First-principles data

Cu<sub>2</sub>Gd<sub>2</sub>In in P4/mbm, No. 127 by HSE06 (remark: doubtful) → spin polarisation near the Fermi level 7.00 %
Cl<sub>6</sub>CuNiRb<sub>2</sub> in P-3m1, No. 164, +2% biaxial (0001) strain at constant perpendicular cell length by r2SCAN (remark: doubtful) → spin polarisation near the Fermi level -100 %
CoF<sub>6</sub>Ga in R-3, No. 148 by r2SCAN → spin polarisation near the Fermi level -100 %, largest spin moment on one atom 3.247 μB
AgFeO<sub>4</sub> in I-4, No. 82, (100)-plane biaxial strain: +1.6% by r2SCAN (remark: doubtful) → spin polarisation near the Fermi level 64.80 %
Cr<sub>4</sub>InNiSe<sub>8</sub> in F-43m, No. 216, uniaxial strain ε = +2.25% along [001] by r2SCAN → spin polarisation near the Fermi level -58.62 %, largest spin moment on one atom 3.077 μB, uniaxial stress, positive in tension 1.057 GPa
Pt<sub>3</sub>Se<sub>6</sub>Te<sub>2</sub>V in P3m1, No. 156, +2% [11-20] uniaxial strain, lateral dimensions fixed by r²SCAN+D3(BJ) → spin polarisation near the Fermi level 45.21 %, largest spin moment on one atom 1.837 μB, energy relative to the unstrained cell 0.854 meV/atom, uniaxial stress, positive in tension 2.647 GPa
V2CoNiSi2 in P-4m2, +0.5% biaxial strain in the (001) plane by optB88-vdW (remark: doubtful) → spin polarisation near the Fermi level 39.78 %
Cd<sub>3</sub>MnS<sub>2</sub>Se<sub>2</sub> in R-3m, No. 166 by N12 → spin polarisation near the Fermi level 49.34 %, largest spin moment on one atom 4.105 μB
CrO<sub>6</sub>PbSnSr in F-43m, No. 216 by r2SCAN → spin polarisation near the Fermi level 100 %, largest spin moment on one atom 2.136 μB
NdCuIn3 in I4mm by PBEsol → spin polarisation near the Fermi level 75.90 %, largest spin moment on one atom 3.173 μB
CdCoF5 in Immm, +1.2% shear strain between [010] and [001] by PBEsol (remark: doubtful: two programs disagree under PBEsol) → spin polarisation near the Fermi level -85.44 %
MoSnS2Te2 in P-3m1, on the lattice of ZrSnS2Te2 by rev-vdW-DF2 → spin polarisation near the Fermi level 36.28 %, largest spin moment on one atom 1.896 μB